Simulation summary

At the DFT (r2SCAN) level, MgCo6P4 (P-6m2) shows a minimum cobalt–phosphorus bond distance d_min of 2.17 Å and a minimum magnesium–phosphorus bond distance d_min of 2.68 Å.

At the r2SCAN with HSE06 band edges level, a F atom occupying an O lattice site (F_O) in BaLu2O4 (Pnma) (Wyckoff 4c, x = 0.39, y = 0.25, z = 0.52, in the chemical potential limit that most favors the defect) shows a formation energy ΔEf with the Fermi level at the center of the bandgap of -0.85 eV.

At the r2SCAN with HSE06 band edges level, Si on B's site in MgB7 (Imma) (site 8h at 0 0.14 0.38) (remark: further charges may be stable) shows a donor level (+/0) above Ev of 2.15 eV and a donor level (+/0) below Ec of 0.01 eV.

According to r2SCAN with HSE06 band edges, an Er atom occupying an Y lattice site (Er_Y) in Y3ScO6 (R-3) (under the most favorable growth conditions for the defect) (remark: further charges may be stable) has a formation energy in the 0 charge state with the Fermi level at the valence band maximum of 0.09 eV.

At the DFT (r2SCAN) level, the (0001) facet of gamma-Nb5Si3 (top layer Nb3Si3, then 2 Nb and, on the other side, top layer 2 Nb, then Nb3Si3) shows a γ_avg of 2.07 J m⁻² and a half the trace of the mean surface stress tensor (tensile positive) of 1.6 N/m.

According to hybrid DFT (HSE06), Pt interstitial migration in tetragonal SnO (net charge 0) has a ΔEm for migration in the (0 0 1) plane of 0.58 eV.

At the DFT (r2SCAN) level, the (010) surface of EuCuIn4 (Cmcm) (ending in In over Eu and, on the other side, ending in 2 In over In) shows a γ_avg of 0.74 J m⁻² and a half the trace of the mean surface stress tensor (tensile positive) of 0.9 N/m.

According to r2SCAN+rVV10 with HSE06 band edges, C on As's site in zinc-blende InAs (F-43m) (in the growth that favours it most) has a formation energy ΔEf with the Fermi level at the center of the bandgap of 2.67 eV.

According to r2SCAN+rVV10 with HSE06 band edges, the Ca self-interstitial (Ca_i) in SrCa2Se3 (P-3m1) (under the most favorable growth conditions for the defect) has a formation energy in the +2 charge state with the Fermi level at the valence band maximum of -1.34 eV, a formation energy in the +1 charge state with the Fermi level at the valence band maximum of 1.44 eV and a formation energy in the 0 charge state with the Fermi level at the valence band maximum of 4.36 eV.

At the hybrid DFT (HSE06) level, a Sn atom occupying an In lattice site (Sn_In) in orthorhombic AgInS2 shows a donor level (+/0) above Ev of 1.58 eV, a donor level (+/0) below Ec of 0.02 eV, an acceptor level (0/−) above Ev of 1.58 eV and an acceptor level (0/−) below Ec of 0.02 eV.

According to DFT (r2SCAN), a random alloy of Pt0.508Ag0.492 (Fm-3m) has a ⟨dNN(Ag–Ag)⟩ of 2.84 Å, a mean Ag–Pt NN distance of 2.85 Å and a ⟨dNN(Pt–Pt)⟩ of 2.81 Å.

According to DFT (r2SCAN), the (11-20) surface of ZrIr3B4 (P63/m) (ending in half a plane of B over half a plane of Ir and Ir) has a vacuum work function of 4.78 eV.

At the hybrid DFT (HSE06) level, a random alloy of WSe0.5Te1.5 (P63/mmc) shows a theoretical electronic band gap Eg with SOC included of 1.13 eV, a theoretical minimum direct band gap of 1.48 eV and a theoretical band gap bowing parameter of 0.23 eV.

At the DFT (r2SCAN) level, the (10-11) facet of LaAu2 (P6/mmm) (top layer Au, then La) shows a half the trace of the surface stress tensor (tensile positive) of 0.4 N/m.

According to DFT (r2SCAN), the (01-12) facet of GaZr2(PO4)3 (R-3c) (top layer a half-occupied layer of GaO2, then PO2) has a height of occupied surface states above the valence-band maximum (VBM) of 0.78 eV and a half the trace of the surface stress tensor (tensile positive) of 1.1 N/m.

At the DFT (r2SCAN) level, the (100) facet of Ti3Sb (Pm-3n) (top layer a half-occupied layer of Ti, then Ti2Sb) shows a surface relaxation Δz of the outer Ti atoms (relative to the slab center, outward positive) of -0.15 Å.

According to DFT (r2SCAN), a neutral Ge-site vacancy (v_Ge) in V5Ge3 (P63/mcm) (Ge-rich conditions) has an unrelaxed formation energy E_f of 3.62 eV and a net moment change of -0.2 μB.

At the hybrid DFT (HSE06) level, H at an interstitial site (H_i) in Mg4Nb2O9 (P-3c1) shows a transition level (+/−) above Ev of 3.90 eV and a transition level (+/−) below Ec of 1.37 eV.

According to DFT (r2SCAN), a dilute Mn solute in WCo7 (P-6m2) (remark: it replaces W; with a chemical potential of 0.0 eV for the replaced atom) has a ΔH_sol (elemental solute reference) of -0.67 eV.

According to r2SCAN+rVV10, the (101) facet of BiSbTe (Pnma) (top layer BiTe, then Te) has a half the trace of the surface stress tensor (tensile positive) of 0.5 N/m.

At the DFT (r2SCAN) level, Ti interstitial migration in zinc-blende ZnS (singly positive, unpaired electrons: 3) (remark: If the spin changes on the way, to 1 unpaired electrons, the barrier in r2SCAN could be as low as 1.22 eV; If the spin changes on the way, to 1 unpaired electrons, the barrier in HSE06 could be as low as 1.34 eV; this method missed its lab check) shows a barrier to long-range migration in 3D of 1.48 eV.

At the hybrid DFT (HSE06) level, the (100) surface of Ni(N2H5)2(SO4)2 (P-1) (ending in O (out of SO2) over H, SO (out of SO2) and O, from the bulk band edges) shows an IP of 8.71 eV.

At the DFT (r2SCAN) level, the (001) facet of MgGe2O5 (P-1) (top layer a half-occupied layer of Ge, then O, from the bulk band edges) shows an IP of 7.51 eV.

According to DFT (r2SCAN), the (010) facet of ZrFe4Si2 (Pnnm) (top layer a half-occupied layer of Zr, then Fe) has a half the trace of the surface stress tensor (tensile positive) of 0.9 N/m.